Within ωB97X-D3(BJ), gaseous AlCl2(OPh)⁺ (doublet, cation of: dichloro(phenoxo)aluminium) is found to have a shortest Al-Cl distance (center to ligand) of 2.033 Å, a longest Al-Cl distance (center to ligand) of 2.047 Å, a Al-O distance of 1.756 Å, a Cl-Al-Cl angle of 131 degrees, a smallest Cl-Al-O angle of 114 degrees and a largest Cl-Al-O angle of 115 degrees.